When Ge2SbGaTe5 [P3m1] is calculated with PBE (remark: doubtful: it includes the strain energy of another functional's geometry), the enthalpy of formation is -0.11 eV/atom.
We ran PBE on Fe2Pt2NiPd [P1] and found that its enthalpy of formation is -0.13 eV/atom.
When CoCu3 [Pm-3m] is calculated with MACE-MPA-0 (machine-learned potential), the enthalpy of formation is 0.16 eV/atom.
We ran PBE on Re3Co [P6_3/mmc] (remark: doubtful: it includes the strain energy of another functional's geometry) and found that its enthalpy of formation is -0.03 eV/atom.